Simulation summary

We ran r2SCAN meta-GGA on ordered Zn0.5Cd0.5WO4 (space group P2, no. 3) (-0.8% [100] uniaxial strain) and found that its lattice constant a is 4.816 Å, its lattice constant b is 5.873 Å, its lattice constant c is 5.027 Å, its density is 7.865 g/cm³, its mean distance to the nearest neighbour is 1.892 Å and its shortest distance from W to its first shell of neighbours is 1.792 Å.
When Mo3 S4 Se4 Ti1 (space group Pm, no. 6) is calculated with PBE+D3(BJ), the density is 5.768 g/cm³, the mean distance to the nearest neighbour is 2.442 Å, the lattice constant a is 5.641 Å, the lattice constant b is 3.239 Å, the lattice constant c is 12.29 Å and the β of the conventional cell is 91.20 °.
We ran rigid-ion Morse (force field) on cubic perovskite SrZrO3 (remark: without LO-TO splitting) and found that its top optical phonon is 872 cm-1.
We ran r2SCAN meta-GGA on Al1 B1 Ga1 Sb3 (space group Cm, no. 8) (remark: doubtful: it includes the strain energy of another functional's geometry) and found that its energy of formation is 0.26 eV/atom.